First-principles data

Compound	Space group	Method	Result
PrYNBr₃	C2/m	r²SCAN+rVV10	b-axis electron effective mass 0.94 m₀; electron mass 9° off the a-axis 1.4 m₀; conduction-band effective mass at 9° from the normal to the (001) plane 4.3 m₀
Na₂FeReO₆	R3̄	r²SCAN+U	electron mass m* in the basal (ab) plane 1.6 m₀; c-axis electron effective mass 1.0 m₀
MnTaO₄	P1̄	r²SCAN+U	electron effective mass me* at 7° to [101̄] 1.2 m₀; electron effective mass me* at 22° to [11̄1] 2.8 m₀
CaLaB5O10	P21/c	r2SCAN	b-axis electron effective mass 28 m₀